DFT results

| Compound | System | Theory | Remark | Result |
|---|---|---|---|---|
| wet-etch step in which aqueous HF2⁻ breaks the V-O bond of the V2O5 cluster model VO(OH)2-OVO(OH)2 | 3 extra explicit H2O, [etchant] = 1 M, incoming ligand coordinates to the metal first | ωB97M-V/SMD//B3LYP-D4 | this method missed its lab check; includes the metal's uptake of water; the metal may hold too few waters; forms with a further bridge, which can be much lower, were left out | electronic energy of TS1 (V–F bond formation and H transfer) relative to the separated reactants -51.7 kJ mol⁻¹; electronic energy, with respect to the isolated reactants, of the second intermediate with the bond unbroken and a new group other than H2O bound to the metal centre -90.7 kJ mol⁻¹; E_elec(TS3, H transfer) − ΣE_elec(isolated reactants) -68.5 kJ mol⁻¹ |
| breaking of the Ge–H bond in GeH3-H by aqueous NH2O⁻ | direct mechanism with no adduct intermediate, 3 additional explicit waters, etchant concentration 1 mol/L | ωB97M-V/SMD//B3LYP-D4 | this method missed its lab check; no saddle was found, so a constrained structure stands in for it | electronic energy of transition state 1 (Ge–H → Ge–O exchange) vs. separated reactants 79.9 kJ mol⁻¹ |
| wet-etch step in which aqueous HF2⁻ breaks the W-O bond of the WO3 cluster model WO2(OH)-OWO2OH | explicit solvation +1 H₂O, etchant 1 mol·L⁻¹, initial binding of the incoming group at the metal | ωB97M-V/SMD//B3LYP-D4 | this method missed its lab check; the vibrations don't confirm a saddle; includes the metal's uptake of water; the metal may hold too few waters; with so few waters the separated reactants lie too high, so the etchant seems too reactive; forms with a further bridge, which can be much lower, were left out | electronic energy of TS1 (W–F bond formation and H transfer) relative to the separated reactants -72.7 kJ mol⁻¹ |
| HF2⁻-induced Si–Si cleavage of Si(SiH3)F2-SiH3 in water (cluster model for Si) | explicit solvation by 4 further H2O, 1 mol dm⁻³ etchant, by an associative mechanism | ωB97M-V/SMD//B3LYP-D4 | this method missed its lab check; no saddle was found, so a constrained structure stands in for it | electronic energy of TS1 (Si–F bond formation) relative to the isolated reactants -21.8 kJ mol⁻¹ |
| NH4⁺-assisted cleavage by F⁻ of the Si–Ge bond in a SiH(GeH3)(OH)-GeH3 cluster representing SiGe in water | 3 additional explicit water molecules, 1 M preassociated etchant, associative pathway | ωB97M-V/SMD//B3LYP-D4 | this method missed its lab check; no saddle was found, so a constrained structure stands in for it | electronic energy of TS1 (Si–F bond formation) relative to the isolated reactants -31.8 kJ mol⁻¹ |